First-principles data

Formula; Theory; Remark; Result
non-crystalline La₂O₃-ZrO₂-GeO₂ (molar ratio 34.2:56.4:9.4); r2SCAN+rVV10; "a learned potential made the glass; this method failed its lab check; its conductivities tend to be low"; "thermal conductivity (Allen-Feldman, 100 K) 0.420 W/m·K; thermal conductivity (Allen-Feldman, 150 K) 0.564 W/m·K; thermal conductivity (Allen-Feldman, 200 K) 0.662 W/m·K; thermal conductivity (Allen-Feldman, 250 K) 0.729 W/m·K; thermal conductivity (Allen-Feldman, 400 K) 0.829 W/m·K; thermal conductivity (Allen-Feldman, 500 K) 0.858 W/m·K"
non-crystalline Nb₂O₅-TiO₂ (molar ratio 39.9:60.1); r2SCAN+rVV10; "a learned potential made the glass; this method failed its lab check; its conductivities tend to be low"; thermal conductivity (Allen-Feldman, 600 K) 1.06 W/m·K
amorphous Si81Sr19 oxynitride with 38% N; r2SCAN+rVV10; "a learned potential made the glass; this method failed its lab check; its conductivities tend to be low"; thermal conductivity (Allen-Feldman, 600 K) 1.05 W/m·K
non-crystalline B₂O₃-Al₂O₃-SiO₂ (molar ratio 34.5:33.6:31.9); r2SCAN+rVV10; "a learned potential made the glass; this method failed its lab check; its conductivities tend to be low"; thermal conductivity (Allen-Feldman, 600 K) 1.08 W/m·K
amorphous Ta56Ti37Sc7 oxide; r2SCAN+rVV10; "a learned potential made the glass; this method failed its lab check; its conductivities tend to be low"; "thermal conductivity (Allen-Feldman, 100 K) 0.377 W/m·K; thermal conductivity (Allen-Feldman, 150 K) 0.530 W/m·K; thermal conductivity (Allen-Feldman, 200 K) 0.642 W/m·K; thermal conductivity (Allen-Feldman, 250 K) 0.724 W/m·K; thermal conductivity (Allen-Feldman, 400 K) 0.865 W/m·K; thermal conductivity (Allen-Feldman, 500 K) 0.911 W/m·K"
non-crystalline Si₀.₈₃Al₀.₁₇O₁.₇₇N₀.₀₉; r2SCAN+rVV10; "a learned potential made the glass; this method failed its lab check; its conductivities tend to be low"; thermal conductivity (Allen-Feldman, 600 K) 1.18 W/m·K
non-crystalline HfO₂-Sc₂O₃ (molar ratio 85.1:14.9); r2SCAN+rVV10; "a learned potential made the glass; this method failed its lab check; its conductivities tend to be low"; "thermal conductivity (Allen-Feldman, 100 K) 0.411 W/m·K; thermal conductivity (Allen-Feldman, 150 K) 0.577 W/m·K; thermal conductivity (Allen-Feldman, 200 K) 0.703 W/m·K; thermal conductivity (Allen-Feldman, 250 K) 0.793 W/m·K; thermal conductivity (Allen-Feldman, 400 K) 0.938 W/m·K; thermal conductivity (Allen-Feldman, 500 K) 0.982 W/m·K"
amorphous Al43Na29Si28 oxide; r2SCAN+rVV10; "a learned potential made the glass; this method failed its lab check; its conductivities tend to be low"; "thermal conductivity (Allen-Feldman, 100 K) 0.457 W/m·K; thermal conductivity (Allen-Feldman, 150 K) 0.638 W/m·K; thermal conductivity (Allen-Feldman, 200 K) 0.761 W/m·K; thermal conductivity (Allen-Feldman, 250 K) 0.849 W/m·K; thermal conductivity (Allen-Feldman, 400 K) 0.996 W/m·K; thermal conductivity (Allen-Feldman, 500 K) 1.05 W/m·K"
non-crystalline S₇₃As₂₇; r2SCAN+rVV10; "a learned potential made the glass; this method failed its lab check; its conductivities tend to be low"; thermal conductivity (Allen-Feldman, 600 K) 0.179 W/m·K
non-crystalline SiO₁.₀₆N₀.₆₂; r2SCAN+rVV10; "a learned potential made the glass; this method failed its lab check; its conductivities tend to be low"; thermal conductivity (Allen-Feldman, 600 K) 1.32 W/m·K
non-crystalline Si₀.₇₆Al₀.₂₄O₁.₄₆N₀.₂₈; r2SCAN+rVV10; "a learned potential made the glass; this method failed its lab check; its conductivities tend to be low"; "thermal conductivity (Allen-Feldman, 100 K) 0.452 W/m·K; thermal conductivity (Allen-Feldman, 150 K) 0.665 W/m·K; thermal conductivity (Allen-Feldman, 200 K) 0.821 W/m·K; thermal conductivity (Allen-Feldman, 250 K) 0.935 W/m·K; thermal conductivity (Allen-Feldman, 400 K) 1.14 W/m·K; thermal conductivity (Allen-Feldman, 500 K) 1.21 W/m·K"
non-crystalline Te₃₅As₃₃Sb₃₂; r2SCAN+rVV10; "a learned potential made the glass; this method failed its lab check; its conductivities tend to be low"; thermal conductivity (Allen-Feldman, 600 K) 0.149 W/m·K
non-crystalline C₂₇N₁₃Si₆₀ (2.200 g/cc); r2SCAN+rVV10; "a learned potential made the glass; this method failed its lab check; its conductivities tend to be low"; "thermal conductivity (Allen-Feldman, 100 K) 0.369 W/m·K; thermal conductivity (Allen-Feldman, 150 K) 0.535 W/m·K; thermal conductivity (Allen-Feldman, 200 K) 0.642 W/m·K; thermal conductivity (Allen-Feldman, 250 K) 0.711 W/m·K; thermal conductivity (Allen-Feldman, 400 K) 0.813 W/m·K; thermal conductivity (Allen-Feldman, 500 K) 0.842 W/m·K"
amorphous ZrSiO4; r2SCAN+rVV10; "a learned potential made the glass; this method failed its lab check; its conductivities tend to be low"; "thermal conductivity (Allen-Feldman, 100 K) 0.397 W/m·K; thermal conductivity (Allen-Feldman, 150 K) 0.542 W/m·K; thermal conductivity (Allen-Feldman, 200 K) 0.643 W/m·K; thermal conductivity (Allen-Feldman, 250 K) 0.716 W/m·K; thermal conductivity (Allen-Feldman, 400 K) 0.844 W/m·K; thermal conductivity (Allen-Feldman, 500 K) 0.889 W/m·K"
non-crystalline Y₂O₃-La₂O₃-Al₂O₃ (molar ratio 86:8:6); r2SCAN+rVV10; "a learned potential made the glass; this method failed its lab check; its conductivities tend to be low"; "thermal conductivity (Allen-Feldman, 100 K) 0.485 W/m·K; thermal conductivity (Allen-Feldman, 150 K) 0.660 W/m·K; thermal conductivity (Allen-Feldman, 200 K) 0.774 W/m·K; thermal conductivity (Allen-Feldman, 250 K) 0.847 W/m·K; thermal conductivity (Allen-Feldman, 400 K) 0.953 W/m·K; thermal conductivity (Allen-Feldman, 500 K) 0.983 W/m·K"
non-crystalline Se₅₃Ge₃₆P₁₁; r2SCAN+rVV10; "a learned potential made the glass; this method failed its lab check; its conductivities tend to be low"; "thermal conductivity (Allen-Feldman, 100 K) 0.151 W/m·K; thermal conductivity (Allen-Feldman, 150 K) 0.162 W/m·K; thermal conductivity (Allen-Feldman, 200 K) 0.167 W/m·K; thermal conductivity (Allen-Feldman, 250 K) 0.169 W/m·K; thermal conductivity (Allen-Feldman, 400 K) 0.172 W/m·K; thermal conductivity (Allen-Feldman, 500 K) 0.173 W/m·K"
amorphous Ge42Te58; r2SCAN+rVV10; "a learned potential made the glass; this method failed its lab check; its conductivities tend to be low"; thermal conductivity (Allen-Feldman, 600 K) 0.167 W/m·K
non-crystalline In₂O₃-Ga₂O₃-SnO₂ (31.9 mol% SnO₂ and 20.2 mol% Ga₂O₃, balance In₂O₃); r2SCAN+rVV10; "a learned potential made the glass; this method failed its lab check; its conductivities tend to be low"; "thermal conductivity (Allen-Feldman, 100 K) 0.448 W/m·K; thermal conductivity (Allen-Feldman, 150 K) 0.592 W/m·K; thermal conductivity (Allen-Feldman, 200 K) 0.692 W/m·K; thermal conductivity (Allen-Feldman, 250 K) 0.761 W/m·K; thermal conductivity (Allen-Feldman, 400 K) 0.867 W/m·K; thermal conductivity (Allen-Feldman, 500 K) 0.899 W/m·K"
amorphous Zr42Al30Hf28 oxynitride with 10% N; r2SCAN+rVV10; "a learned potential made the glass; this method failed its lab check; its conductivities tend to be low"; thermal conductivity (Allen-Feldman, 600 K) 1.13 W/m·K
amorphous Al72Si28 oxide; r2SCAN+rVV10; "a learned potential made the glass; this method failed its lab check; its conductivities tend to be low"; "thermal conductivity (Allen-Feldman, 100 K) 0.509 W/m·K; thermal conductivity (Allen-Feldman, 150 K) 0.788 W/m·K; thermal conductivity (Allen-Feldman, 200 K) 1.00 W/m·K; thermal conductivity (Allen-Feldman, 250 K) 1.16 W/m·K; thermal conductivity (Allen-Feldman, 400 K) 1.43 W/m·K; thermal conductivity (Allen-Feldman, 500 K) 1.52 W/m·K"
non-crystalline Te₆₇Ge₃₃; r2SCAN+rVV10; "a learned potential made the glass; this method failed its lab check; its conductivities tend to be low"; "thermal conductivity (Allen-Feldman, 100 K) 0.131 W/m·K; thermal conductivity (Allen-Feldman, 150 K) 0.136 W/m·K; thermal conductivity (Allen-Feldman, 200 K) 0.138 W/m·K; thermal conductivity (Allen-Feldman, 250 K) 0.139 W/m·K; thermal conductivity (Allen-Feldman, 400 K) 0.140 W/m·K; thermal conductivity (Allen-Feldman, 500 K) 0.140 W/m·K"
non-crystalline SiO₂-Al₂O₃ (molar ratio 76.5:23.5); r2SCAN+rVV10; "a learned potential made the glass; this method failed its lab check; its conductivities tend to be low"; thermal conductivity (Allen-Feldman, 600 K) 1.10 W/m·K
non-crystalline Al₀.₈₂Hf₀.₁₈O₀.₆₇N₀.₆₂; r2SCAN+rVV10; "a learned potential made the glass; this method failed its lab check; its conductivities tend to be low"; thermal conductivity (Allen-Feldman, 600 K) 1.36 W/m·K
non-crystalline Te₄₃Ge₃₀Se₂₇; r2SCAN+rVV10; "a learned potential made the glass; this method failed its lab check; its conductivities tend to be low"; thermal conductivity (Allen-Feldman, 600 K) 0.131 W/m·K